Simulation summary

Crystal & Space group & Case & measured & Theory & Remark & Result \\
\hline
hexagonal K3BeH5 & P6_3mc, No. 186 & - & - & r2SCAN+rVV10 & - & formation energy from the elements -0.3 eV/atom \\
orthorhombic Na2CaCl4 & Imma, No. 74 & - & - & r²SCAN & - & ρ 1.98 g/cc; E_compound − E_competing phases 19 meV atom⁻¹; cohesive energy E_c 3.70 eV/atom \\
CaAlSiH & P3m1 & - & - & r2SCAN+rVV10 & - & magnetic moment 0.0 Bohr magnetons per atom \\
triclinic MgMnReTcO6 & P1, No. 1 & - & - & r2SCAN+U & - & volume per atom 11 Å^3/atom \\
cubic TmPt4Ag & F-43m, No. 216 & - & - & r²SCAN & - & ρ 16.71 g/cc; D(E_F) 0.80 per eV per atom \\
hexagonal ZrNb2B6 & P6/mmm, No. 191 & - & - & r²SCAN & - & formation energy from the elements -0.9 eV/atom \\
MnMoO4 & I41/a & - & - & r2SCAN+U & - & magnetic moment 0.0 Bohr magnetons per atom \\
monoclinic KCuF4 & C2/c, No. 15 & - & - & r2SCAN+rVV10 & - & volume per atom 13 Å^3/atom \\
monoclinic Cd2P3Cl & C2/c, No. 15 & - & - & r²SCAN & - & formation energy from the elements -0.5 eV/atom \\
half-Heusler LiZnAs & F-43m, No. 216 & - & density = 4.58 g/cm³ (zincblende) & r²SCAN & - & ρ 4.75 g/cc; E_compound − E_competing phases -123 meV atom⁻¹; cohesive energy E_c 2.60 eV/atom \\
Si2ON2 & P42/m & - & - & HSE & - & calculated direct gap E_g^dir 7.09 eV \\
cubic CrO(OH) & P2_13, No. 198 & - & - & r2SCAN+rVV10 & - & largest atom-resolved magnetic moment 2.49 μB; saturation magnetisation μ_0M_s 1.18 T; energy by which FM order is favored over the best competing order 4 meV per magnetic atom \\
triclinic SnVO(PO4) & P-1, No. 2 & - & - & r2SCAN+U & - & formation energy from the elements -2.3 eV/atom \\
orthorhombic SrMnCl5 & Pmmm, No. 47 & - & - & r2SCAN+U & - & volume per atom 33 Å^3/atom \\
rhombohedral Cu3Mn4IrO12 & R-3, No. 148 & - & - & r²SCAN & - & ρ 6.98 g/cc; E_compound − E_competing phases 99 meV atom⁻¹; cohesive energy E_c 4.70 eV/atom; D(E_F) 0.09 per eV per atom \\
monoclinic CsBi2F7 & C2/c, No. 15 & - & - & r²SCAN & - & volume per atom 17 Å^3/atom \\
hexagonal K3Be2ZnAs3 & P-62m, No. 189 & - & - & r2SCAN+rVV10 & - & ρ 3.34 g/cc; E_compound − E_competing phases 16 meV atom⁻¹; cohesive energy E_c 2.93 eV/atom \\
tetragonal CeSbSe & P4/nmm, No. 129 & - & - & r²SCAN & - & volume per atom 27 Å^3/atom \\
hexagonal NaHgAs & P6_3/mmc, No. 194 & - & - & r²SCAN & - & volume per atom 25 Å^3/atom \\
triclinic (SCl2)(PSCl3) & P1, No. 1 & - & - & r2SCAN+D4 & - & volume per atom 29 Å^3/atom \\
rhombohedral RbLiCd3S4 & R3m, No. 160 & - & - & GGA-PBEsol & - & PBEsol orientation-averaged coefficient of linear thermal expansion α at 300 K in the full quasiharmonic approximation 12.0 ×10⁻⁶ K⁻¹; proportion of the expansion from γ > 0 modes offset by γ < 0 modes at 300 K in PBEsol 9 % \\
RbNaSn2O3 & R32 & - & - & r2SCAN+rVV10 & - & magnetic moment 0.0 Bohr magnetons per atom \\
HfMnSi & P-62m & double counting: fixed, kelvin: 600 & - & PBEsol+DMFT at 600 K with a fixed double counting & - & minimum of the magnetic-ion character at the VBM and at the CBM (DMFT, 0 if gapless or if the gap is set by a wide band) 0.0 % \\
monoclinic HgCdAsBr2 & P2_1/c, No. 14 & - & - & r2SCAN+rVV10 & - & ρ 6.57 g/cc; E_compound − E_competing phases 49 meV atom⁻¹; cohesive energy E_c 2.20 eV/atom \\
rhombohedral Cs2Sn2Se2S3 & R3, No. 146 & - & - & r2SCAN+rVV10 & - & magnetic moment 0.0 Bohr magnetons per atom \\
NaEuCu2F8 & I422 & - & - & r²SCAN & - & mean sound velocity (Debye average) 2.81 km/s; maximum sound velocity over all directions 5.65 km/s; minimum sound velocity over all directions 2.31 km/s; Z_ac (polycrystalline) 23.7 MRayl; minimum lattice thermal conductivity at 300 K (Cahill model) 0.91 W m⁻¹ K⁻¹ \\
tetragonal Zr6Rh2Pd & I4/mcm, No. 140 & - & - & r²SCAN & - & volume per atom 20 Å^3/atom \\
trigonal CsTlHgF6 & P312, No. 149 & - & - & r2SCAN+rVV10 & - & formation energy from the elements -2.1 eV/atom \\
tetragonal MnRhSn4 & I422, No. 97 & - & - & r²SCAN & - & volume per atom 20 Å^3/atom \\
SrCuCrF7 & C2/c & - & - & a study of an altermagnet's splitting in HSE06 (with r2SCAN's k-mesh correction) & from a coarse k-mesh & mean AM spin splitting at the HSE06 level 0.057 eV \\
rhombohedral RhAsSe3 & R-3, No. 148 & - & - & rev-vdW-DF2 & - & magnetic moment 0.0 Bohr magnetons per atom \\
trigonal Ca9Ni & P-3m1, No. 164 & - & - & GGA-PBE & - & volume per atom 39 Å^3/atom \\